1. HfLaSb in I4/mmm, tetragonal: r²SCAN K0 74 GPa
2. RhZn₁₅Te₁₆ in I4̄3m, cubic: r²SCAN+rVV10 K0 53 GPa
3. Hg₃TeSe₂ in Cc, monoclinic: r²SCAN+rVV10 K0 49 GPa
4. SnInNaO₄ in Pmc2₁, orthorhombic: r²SCAN K0 125 GPa
5. MgTl₂O₄ in P4₁22, tetragonal: r²SCAN K0 130 GPa
6. Ta₄ZrH₂S in P4/nmm, tetragonal: r²SCAN K0 73 GPa
7. MgSb₂S₄ in Pnma, orthorhombic: r²SCAN K0 30 GPa
8. VMoC in P31m: r²SCAN K0 288 GPa
9. AlCd₂Mg₄LiTe₈ in I4̄m2, tetragonal: r²SCAN+rVV10 K0 36 GPa
10. CuBaGeO in P4/nmm, tetragonal: r²SCAN+rVV10 K0 86 GPa
11. Mn₂NbTiSi₂ in Pmn2₁, orthorhombic: r²SCAN K0 145 GPa
12. sodium hexahydroxogermanate (Na₂Ge(OH)₆) in R3̄, rhombohedral: r²SCAN+rVV10 K0 40 GPa
13. Ru₃Hf in Cmcm, orthorhombic: r²SCAN K0 228 GPa
14. BiPb₂NaS₄ in P2/m, monoclinic: r²SCAN+rVV10 K0 58 GPa
15. LaBaSe₂ in R3̄m, rhombohedral: r²SCAN K0 54 GPa
16. Sr₁₁O₁₀S in R3̄m, rhombohedral: r²SCAN K0 88 GPa
17. Cr₅Mn₂SbO₁₂ in P3̄m1, trigonal: r²SCAN K0 180 GPa
18. RbZr5Ta2N8 in R-3m: r²SCAN K0 214 GPa
19. Ir₆RuLi₃ in P6̄m2, hexagonal: r²SCAN+rVV10 K0 183 GPa
20. barium platinate (BaPtO₃) in Pm3̄m, cubic: r²SCAN K0 163 GPa
21. GaMo₂WSi₅ in C2, monoclinic: r²SCAN K0 216 GPa
22. MgNiPt4Zn4 in P-1: r²SCAN K0 175 GPa
23. MnCoNi3Pt4 in Cm: r²SCAN K0 205 GPa
24. LaFe9Si4 in I4/mcm: r²SCAN K0 115 GPa
25. Y7TiGeW7O32 in P1: r²SCAN+U K0 140 GPa
26. ordered In₀.₂₅Ga₀.₇₅Te in Pm, monoclinic: r²SCAN+rVV10 K0 23 GPa
27. Hf₄KN₅ in R3̄m, rhombohedral: r²SCAN K0 179 GPa
28. Ba13Au14Sb14 in P-3: r²SCAN K0 49 GPa
29. Ru₅Ta₄ in I4/mmm, tetragonal: r²SCAN K0 253 GPa
30. SrCaBe2O4 in Pc: r²SCAN+rVV10 K0 127 GPa
31. MnZnAs₂O₇ in P2₁/c, monoclinic: r²SCAN+U K0 118 GPa
32. TaHf₂Sc₂Si₃ in Cmcm, orthorhombic: GGA-PBEsol K0 138 GPa